DFT results

Calculations on a defect pair of titanium on the zirconium site and carbon on the oxygen site in monoclinic ZrO₂ in P2₁/c, No. 14 (charge -2, on the O site with 4 Zr at 2.15 to 2.27 Å, atom: C with 1 Ti at 1.90 Å and 3 Zr at 2.17 to 2.22 Å, part of the defect) with PBEsol ΔSCF on r²SCAN geometries (remark: such values missed their lab check; less sure, as charge may have moved towards the hole) yield a C 1s XPS chemical shift vs. interstitial C (q = +4) of -10.66 eV.

Calculations on a C atom (in C6H6N; bonded to H and 2 C; one of 5 alike) of the adsorbed product of the step OH* + aniline → NHPh* + H2O on hydroxylated monoclinic HfO2(-111), with 2.3 terminal OH and 2.3 bridging OH per nm² (coverage 0.76 per nm²) with r²SCAN ΔSCF on r²SCAN+rVV10 geometries (remark: not checked against measurements; the product may have lower forms) yield a core-level C 1s binding-energy shift (relative to C bonded to H and 2 C in gaseous aniline, C-C 1.39 to 1.40 Å) of -0.63 eV, an initial-state part of the C 1s shift (relative to C bonded to H and 2 C in gaseous aniline, C-C 1.39 to 1.40 Å) of 0.61 eV and a final-state (screening) part of the C 1s shift (relative to C bonded to H and 2 C in gaseous aniline, C-C 1.39 to 1.40 Å) of -1.24 eV.

Calculations on a C atom (bonded to 3 H and C; one of 4 alike) of intact adsorbed Ti(OEt)4 on OH-terminated α-cristobalite SiO₂(101) bearing 4.9 single Si–OH groups per square nanometer (coverage 0.61 per nm²) with HSE06 ΔSCF on r²SCAN+rVV10 geometries (remark: not checked against measurements) yield a core-level C 1s binding-energy shift (relative to C bonded to 3 H and C in gaseous Ti(OEt)4) of -0.37 eV.

With HSE06 ΔSCF on r²SCAN+rVV10 geometries, we obtain for a C atom (bonded to 3 H and C; one of 8 alike) of intact adsorbed Hf(NEt2)4 on Al₂O₃ (amorphous, 7.2 surface OH per nm²) (coverage 0.45 per nm²) (remark: not checked against measurements; one small patch, and a learned potential made the glass; the surface is metastable, as it has a lower form; at best metastable, as a reacted form is lower) a core-level C 1s binding-energy shift (relative to C bonded to 3 H and C in gaseous Hf(NEt2)4) of -0.91 eV.